Calculated properties

Crystal, Symmetry, System, Functional, Remark, Result
AlInMgSe2S2, "C2, no. 5", -, DFT (PBEsol), -, one-third of the trace of the high-frequency dielectric tensor 5.644; polarization-averaged long-wavelength refractive index 2.376
HgCd2Te3, "P3m1, no. 156", -, SCAN, doubtful: the gap is so narrow that the bands may be crossed or inverted, theoretical lowest direct bandgap 0.139 eV
Y2CN2O2, "P-3m1, no. 164", "(0001) biaxial strain, ε_∥ = +3%, ε_⊥ = 0", DD-RSH-CAM, -, theoretical electronic band gap 6.02 eV
HfGe, Cmcm, -, DFT (PBEsol), doubtful, average electron speed at the Fermi level 4.708 10⁵ m/s